Calculated properties

Q: What does PBE0 give for the scandium gallium nitride ScGa3N4 in Pm-3m (remark: doubtful: it includes the strain energy of another functional's geometry)?
A: The enthalpy of mixing ΔH_mix from the Fm-3m end members ScN and GaN is 81.48 meV per atom.